## calcium copper antimonide CaCu$_{4}$Sb$_{2}$ (space group P4$_{2}$/mnm)
DFT-PBEsol results
mean density of states in a window of roughly ±0.4 eV centred on E$_{F}$: 0.272 states/eV per atom

## zirconium tantalum silicide ZrTa$_{2}$Si$_{2}$ (space group P4/mbm), (101) surface plane, 9.3 Å film
DFT-r2SCAN results
surface energy σ: 2.69 J/m2